1. substrate-free ZrO$_2$ film with a thickness of 8 cation layers, cut parallel to the (100) plane of the polar Pca21 crystal, polar axis along c, 2 O per surface replaced by 2 F each, per 26 Å² cell: r²SCAN+rVV10 (remark: not checked against measurements) diagonal component of the surface stress tensor along the 5.06 Å cell edge (tension positive) 0.34 N/m, surface stress perpendicular to the 5.06 Å cell edge (tensile positive) -0.52 N/m, abs. shear surface stress (along the 5.06 Å cell axis) 0.77 N/m
2. free-standing (100) slab of antipolar orthorhombic (Pbca) Hf$_{0.5}$Zr$_{0.5}$O$_2$ with 3 cation layers, Miller indices referred to a 10.0 × 5.2 × 5.1 Å cell, alternating Hf and Zr planes, clean surface: r²SCAN+rVV10 (remark: not checked against measurements; it may have no barrier to the lower form; only metastable) diagonal component of the surface stress tensor along the 5.06 Å cell edge (tension positive) -0.84 N/m, surface stress perpendicular to the 5.06 Å cell edge (tensile positive) -0.85 N/m, abs. shear surface stress (along the 5.06 Å cell axis) 0.45 N/m